First-principles data

α-cristobalite SiO2(101) with 4.9 single silanols per nm², band of the O-H stretch of weakly hydrogen-bonded OH bonded to Si (the lower in wavenumber of 2 such; one mode per cell) at the reacting site after the step O-SiMe3* + MoO2Cl2 → O-MoO2Cl* + SiMe3Cl (earlier: SiMe3(NMe2) binds at O-H and loses NMe2 as HNMe2), 1.6 nm² cell / r2SCAN+rVV10 (remark: such values missed their lab check in r2SCAN+rVV10; the product may have lower forms) / harmonic wavenumber 3740 cm-1 / harmonic wavenumber with D in place of H 2724 cm-1
clean Si(001)-(2×1) surface, band of the Si-N stretch of NH2 bonded to Si (one mode per cell) at the reacting site after the step NH3(g) → NH2* + H* (at the two atoms of one dimer (bare Si and bare Si)), 2.4 nm² cell / r2SCAN+rVV10 (remark: the product may have lower forms) / harmonic wavenumber 842 cm-1 / harmonic wavenumber with D in place of H 796 cm-1
ferroelectric orthorhombic hafnia, Zr atom occupying a Hf lattice site next to the O self-interstitial, charge 0, at a 3-fold site of O, C1 symmetry, local vibrational mode: the only one, mainly a stretch of O-O / PBEsol at r2SCAN's lattice (remark: its lab check passed, but had no case like this) / harmonic wavenumber 921 cm-1
clean (110) surface of molybdenum, band of the antisymmetric deformation of CH3 bonded to three Mo (mixed with the umbrella of CH3 bonded to three Mo; the lower in wavenumber of 2 such; one mode per cell) at the reacting site after the step AlMe2(OiPr) → AlMe(OiPr)* + Me*, 1.1 nm² cell / PBEsol (remark: such values missed their lab check in r2SCAN+rVV10; the product may have lower forms) / harmonic wavenumber 1230 cm-1
hydroxylated α-Al2O3(1-102) surface with 4.1 terminal and 4.1 bridging OH groups per nm², gain peak (mostly the O-H stretch of OH bonded to Al) in the infrared difference spectrum (after less before, reacting groups only, field normal to the surface, 20 cm-1 line width) of the step O-H* + HfCl4 → O-HfCl3* + HCl, 1.2 nm² cell / r2SCAN+rVV10 (remark: such values missed their lab check in r2SCAN+rVV10; the product may have lower forms) / harmonic wavenumber 3876 cm-1
clean (111) surface of iridium, band of the C-H stretch of CH bonded to two C and Co (5 modes per cell) at the reacting site after the step CoCp(CO)2 → Co(C5H5)(CO)* + CO*, 1.0 nm² cell / rev-vdW-DF2 (remark: such values missed their lab check in r2SCAN+rVV10; the product may have lower forms) / harmonic wavenumber (intensity-weighted mean) 3138 cm-1
4H-silicon carbide, Be atom occupying a Si lattice site next to O in an interstitial position, 4H polytype, charge -1, Cs symmetry, local vibrational mode: the highest of 4, mainly a stretch of C-O / RPBE at r2SCAN's lattice / harmonic wavenumber 1254 cm-1
amorphous InGaZnO4 surface model (OH coverage = 6.9 nm⁻²), band of the Zn-O stretch of OH bonded to two Zn (one mode per cell) at the reacting site after the step O-AlCl2* + H2O → O-AlCl(OH)* + HCl (earlier: AlCl3 monomer binds at O-H and loses Cl as HCl), 1.2 nm² cell / PBEsol (remark: such values missed their lab check in r2SCAN+rVV10; one small patch, and a learned potential made the glass; the product may have lower forms; less sure, as it couples to atoms that were held) / harmonic wavenumber 375 cm-1